Q: What does DFT-PBE give for RuCoAl4 (space group R-3m)?
A: The mean atomic volume is 16.0 Å^3/atom.

Task: estimate the DFT (LDA) result for a 2D slab of α-SnO (space group #129) (1 layer).
Answer: theoretical minimum direct band gap 3.264 eV
When bulk SnO (P4/nmm) is measured, the smallest direct gap is 2.27 eV.

Q: What does HSE06@PBE give for a 2D slab of Ga4Te2SeS (space group #8) (3 layers)?
A: The theoretical E_gap is 1.46 eV.

Q: What does DFT-PBE give for rutile TiO2 (110) (13.1 Å film)?
A: The CBM depth below vacuum is 5.26 eV.
Experiment gives TiO2 (rutile, P42/mnm) an electron affinity of 4 eV.